Simulation summary

Task: estimate the HSE06 hybrid DFT result for the Cd–Be complex (CdGa–BeGa) in α-gallium nitride (lowest-energy configuration for each charge state) (remark: not checked against measurements).
Answer: lowest eigenvalue of the elastic dipole tensor in charge state -1, with the Fermi level at the VBM (positive for lattice expansion) -1.2 eV, middle of the three eigenvalues of the elastic dipole P, charge state q = -1, Fermi level pinned at the VBM, P > 0 for expansion 2.0 eV and largest elastic dipole eigenvalue at charge -1, Fermi energy at the valence-band maximum (positive if the lattice expands) 4.5 eV

Task: estimate the DD-r²SCAN result for the S–Na complex (SO–NaZn) in zincite (zinc oxide) (lowest-energy configuration for each charge state) (remark: not checked against measurements).
Answer: lowest eigenvalue of the elastic dipole tensor in charge state +1, with the Fermi level at the VBM (positive for lattice expansion) 11.4 eV, middle of the three eigenvalues of the elastic dipole P, charge state q = +1, Fermi level pinned at the VBM, P > 0 for expansion 18.7 eV and largest elastic dipole eigenvalue at charge +1, Fermi energy at the valence-band maximum (positive if the lattice expands) 21.5 eV

Q: What does DD-r²SCAN give for N on O's site next to Zr on In's site in bixbyite In2O3 in Ia-3 (in its lowest form at each charge) (remark: the pair may not be bound; not checked against measurements)?
A: The lowest eigenvalue of the elastic dipole tensor in charge state +2, with the Fermi level at the VBM (positive for lattice expansion) is 0.6 eV, the middle of the three eigenvalues of the elastic dipole P, charge state q = +2, Fermi level pinned at the VBM, P > 0 for expansion is 5.2 eV and the largest elastic dipole eigenvalue at charge +2, Fermi energy at the valence-band maximum (positive if the lattice expands) is 9.5 eV.

Q: What does r2SCAN meta-GGA give for Al on Ge's site next to S on Ge's site in diamond-cubic Ge in Fd-3m (in its lowest form at each charge)?
A: The lowest eigenvalue of the elastic dipole tensor in charge state +1, with the Fermi level at the VBM (positive for lattice expansion) is 0.0 eV, the middle of the three eigenvalues of the elastic dipole P, charge state q = +1, Fermi level pinned at the VBM, P > 0 for expansion is 1.8 eV and the largest elastic dipole eigenvalue at charge +1, Fermi energy at the valence-band maximum (positive if the lattice expands) is 1.8 eV.

Q: What does DD-r²SCAN give for the Sn–Pt complex (SnSi–PtSi) in diamond cubic silicon in Fd-3m (lowest-energy configuration for each charge state)?
A: The lowest eigenvalue of the elastic dipole tensor in charge state -1, with the Fermi level at the VBM (positive for lattice expansion) is -2.2 eV, the middle of the three eigenvalues of the elastic dipole P, charge state q = -1, Fermi level pinned at the VBM, P > 0 for expansion is 6.0 eV and the largest elastic dipole eigenvalue at charge -1, Fermi energy at the valence-band maximum (positive if the lattice expands) is 14.5 eV.

Task: estimate the HSE06 hybrid DFT result for C on O's site next to Hf on Ga's site in β-Ga2O3 in C2/m (in its lowest form at each charge) (remark: the pair may not be bound; not checked against measurements).
Answer: lowest eigenvalue of the elastic dipole tensor in charge state +1, with the Fermi level at the VBM (positive for lattice expansion) 0.0 eV, middle of the three eigenvalues of the elastic dipole P, charge state q = +1, Fermi level pinned at the VBM, P > 0 for expansion 17.6 eV and largest elastic dipole eigenvalue at charge +1, Fermi energy at the valence-band maximum (positive if the lattice expands) 18.7 eV

Task: estimate the DFT (PBEsol) result for Mg on Zn's site next to a vacancy of Zn in zinc-blende ZnS in F-43m (in the lowest form on its migration path) (remark: a rival form or path lies close; not checked against measurements).
Answer: lowest eigenvalue of the elastic dipole tensor in charge state -2, with the Fermi level at the VBM (positive for lattice expansion) -3.1 eV, middle of the three eigenvalues of the elastic dipole P, charge state q = -2, Fermi level pinned at the VBM, P > 0 for expansion -2.5 eV and largest elastic dipole eigenvalue at charge -2, Fermi energy at the valence-band maximum (positive if the lattice expands) -2.3 eV

Task: estimate the r2SCAN meta-GGA result for N on O's site next to Y on Hf's site in HfO2 in Pca21 (in its lowest form at each charge) (remark: the supercell may bias an open shell's anisotropy; not checked against measurements).
Answer: lowest eigenvalue of the elastic dipole tensor in charge state +1, with the Fermi level at the VBM (positive for lattice expansion) 8.6 eV, middle of the three eigenvalues of the elastic dipole P, charge state q = +1, Fermi level pinned at the VBM, P > 0 for expansion 16.5 eV and largest elastic dipole eigenvalue at charge +1, Fermi energy at the valence-band maximum (positive if the lattice expands) 24.9 eV

Task: estimate the DFT (PBEsol) result for an In interstitial (In<sub>i</sub>) in rhombohedral LAO in R-3c (at the lowest point of the migration energy curve) (remark: rough, as the host's stress is far from linear; depends on the cell's size; a rival form or path lies close; not checked against measurements).
Answer: lowest eigenvalue of the elastic dipole tensor in charge state +1, with the Fermi level at the VBM (positive for lattice expansion) 31.3 eV, middle of the three eigenvalues of the elastic dipole P, charge state q = +1, Fermi level pinned at the VBM, P > 0 for expansion 34.6 eV and largest elastic dipole eigenvalue at charge +1, Fermi energy at the valence-band maximum (positive if the lattice expands) 48.6 eV

Q: What does HSE06 hybrid DFT give for a Pt interstitial (Pt<sub>i</sub>) in hexagonal lanthana (at the lowest point of the migration energy curve) (remark: a rival form or path lies close; not checked against measurements)?
A: The lowest eigenvalue of the elastic dipole tensor in charge state 0 (positive for lattice expansion) is 12.7 eV, the intermediate principal elastic dipole component, charge 0 (sign convention: positive = expansive) is 16.5 eV and the largest principal value of the elastic dipole tensor in charge state 0 (positive for lattice expansion) is 29.9 eV.

Task: estimate the DD-r²SCAN result for the vacancy–C complex (VAl–CAl) in corundum (aluminum oxide) (lowest-energy configuration for each charge state) (remark: the supercell may bias an open shell's anisotropy; not checked against measurements).
Answer: lowest eigenvalue of the elastic dipole tensor in charge state -1, with the Fermi level at the VBM (positive for lattice expansion) 3.3 eV, middle of the three eigenvalues of the elastic dipole P, charge state q = -1, Fermi level pinned at the VBM, P > 0 for expansion 8.5 eV and largest elastic dipole eigenvalue at charge -1, Fermi energy at the valence-band maximum (positive if the lattice expands) 14.3 eV

Task: estimate the DD-r²SCAN result for the N–Be complex (NC–BeC) in carbon in Fd-3m (lowest-energy configuration for each charge state).
Answer: lowest eigenvalue of the elastic dipole tensor in charge state 0 (positive for lattice expansion) 4.1 eV, intermediate principal elastic dipole component, charge 0 (sign convention: positive = expansive) 11.8 eV and largest principal value of the elastic dipole tensor in charge state 0 (positive for lattice expansion) 12.8 eV